DFT results

r2SCAN+SOC run on monoclinic Cs2CaCu2S4 [C2/m] finished: mean atomic volume = 25.7 A^3/atom
r²SCAN run on ZrNbGa [I4/mmm], +1% uniaxial strain along [110] finished: mean atomic volume = 19.0 A^3/atom
rev-vdW-DF2 run on trigonal Pt3TeS3Se2 [P3m1], -1% biaxial strain parallel to (0001) finished: mean atomic volume = 19.7 A^3/atom
GGA-PBEsol run on orthorhombic Sr3In2SnGe [Imm2] finished: mean atomic volume = 31.4 A^3/atom
r²SCAN run on tetragonal Ti4FeAu3 [P4/mmm] finished: mean atomic volume = 15.8 A^3/atom
r²SCAN run on MnCoIn [I4mm] finished: mean atomic volume = 15.2 A^3/atom
GGA-PBEsol run on trigonal ordered Sn0.5Si0.5O2 [P321] finished: mean atomic volume = 19.4 A^3/atom
r2SCAN+D3(BJ) run on CS2 [Cmce], at 0.5 GPa finished: mean atomic volume = 24.2 A^3/atom
GGA-PBEsol run on orthorhombic ZrAuAl [Imma] finished: mean atomic volume = 17.6 A^3/atom
rev-vdW-DF2 run on monoclinic Pb4Bi4Se5Te5 [Pm], +2.4% biaxial strain parallel to (001) finished: mean atomic volume = 32.4 A^3/atom
GGA-PBEsol run on orthorhombic Ir4AgCu [Amm2] finished: mean atomic volume = 14.1 A^3/atom
WC run on orthorhombic PbSiGe2 [Amm2] finished: mean atomic volume = 26.6 A^3/atom